Calculated properties

Sc$_3$Zr$_2$S$_8$ (C2/m) by r²SCAN → mean interband ε2 from 800 to 2500 nm 3.3
CaRuGa (P4/nmm) by r²SCAN → mean interband ε2 from 800 to 2500 nm 8.4
W$_4$Mo$_5$Cr (P4/mmm) by r²SCAN → mean interband ε2 from 800 to 2500 nm 25
Y4GaAsSe2 (P2/m) by r²SCAN → mean interband ε2 from 800 to 2500 nm 19
CaPtGe$_2$ (Cmcm) by r²SCAN → mean interband ε2 from 800 to 2500 nm 24
Sc$_6$MgBi$_2$ (P$\bar{6}$2m) by r²SCAN → mean interband ε2 from 800 to 2500 nm 25
La2Ni4ZnSb3 (P-4m2) by r²SCAN → mean interband ε2 from 800 to 2500 nm 26
CrCo$_5$Al$_4$ (P4/mmm) by r²SCAN → mean interband ε2 from 800 to 2500 nm 30
Hf$_4$AlC$_2$P (P$\bar{6}$m2) by r²SCAN → mean interband ε2 from 800 to 2500 nm 15
tetragonal SmAu2Si2 (I4/mmm) by r²SCAN → mean interband ε2 from 800 to 2500 nm 22
TiCuSiP (P4/nmm) by r²SCAN → mean interband ε2 from 800 to 2500 nm 31
BaAu$_4$As$_3$ (P4/mmm) by r²SCAN → mean interband ε2 from 800 to 2500 nm 26
CaRuIrC2 (I-4m2) by r²SCAN → mean interband ε2 from 800 to 2500 nm 11
PdPtAu (P3m1) by r²SCAN → mean interband ε2 from 800 to 2500 nm 47
Ti$_6$CN (C2/m) by r²SCAN → mean interband ε2 from 800 to 2500 nm 25
SmRhSi$_3$ (I4mm) by r²SCAN → mean interband ε2 from 800 to 2500 nm 32
Li2CdSb (Fm-3m) by r²SCAN → mean interband ε2 from 800 to 2500 nm 1.1
Sc$_2$CuGa$_3$ (Fmmm) by r²SCAN → mean interband ε2 from 800 to 2500 nm 21
Ca3Cu4Sb4 (P-3m1) by r²SCAN → mean interband ε2 from 800 to 2500 nm 8.9
YAg$_2$Au$_8$ (C2/m) by r²SCAN → mean interband ε2 from 800 to 2500 nm 55
PtSbS (Pca2$_1$) by r²SCAN → mean interband ε2 from 800 to 2500 nm 17
YNi3P2 (C2/m) by r²SCAN → mean interband ε2 from 800 to 2500 nm 33
CuAg$_5$Au$_2$ (Pbam) by r²SCAN → mean interband ε2 from 800 to 2500 nm 9.8
CePr$_3$Pm$_2$N$_6$ (C2/m) by r²SCAN → mean interband ε2 from 800 to 2500 nm 5.8
Ba$_4$Zn$_3$Ge$_5$ (P$\bar{6}$m2) by r²SCAN → mean interband ε2 from 800 to 2500 nm 13
Y$_2$NiSi (P2$_1$/m) by r²SCAN → mean interband ε2 from 800 to 2500 nm 31
Ni$_3$Ga$_2$Al (P4/mmm) by r²SCAN → mean interband ε2 from 800 to 2500 nm 3.6
Ag$_2$Au$_2$Bi (C2/m) by r²SCAN → mean interband ε2 from 800 to 2500 nm 49
KRu$_2$P$_2$ (I4/mmm) by r²SCAN → mean interband ε2 from 800 to 2500 nm 7.2
CaZnGe (Pnma) by r²SCAN → mean interband ε2 from 800 to 2500 nm 8.3
CaRuRhC$_2$ (I$\bar{4}$m2) by r²SCAN → mean interband ε2 from 800 to 2500 nm 10
ZrRh2In2 (P-3m1) by r²SCAN → mean interband ε2 from 800 to 2500 nm 23